Calculations on cubic B₇BrCr₃O₁₃ with HSE yield a computed least direct gap of 4.37 eV.
With HSE, we obtain for C4H8F4MoN2O4Zn [P3121] a computed least direct gap of 4.37 eV and a computed band gap with spin-orbit coupling of 4.36 eV.